First-principles data

PBEsol gives Mo$_2$GaC MAX phase (space group P6$_3$/mmc, no. 194) (+2% strain applied along the [1$\bar{1}$00] axis) a DOS near E$_F$ (about ±0.2 eV) of 0.570 states/eV per atom, a strain energy of 3.499 meV per atom and a σ (uniaxial, tension positive) of 4.272 GPa. optB88-vdW gives Cu$_4$Hg$_2$SiGeS$_8$ (space group Pm, no. 6) (-1% strain applied along the [100] axis) a calculated band gap of 0.31 eV. r2SCAN+SOC predicts that CaMg$_2$Pt$_3$ (space group P4/mmm, no. 123) has a calculated band gap of 0.00 eV. r2SCAN gives WNi$_2$Cu (space group P4/mmm, no. 123) a volume of 12.0 A^3/atom.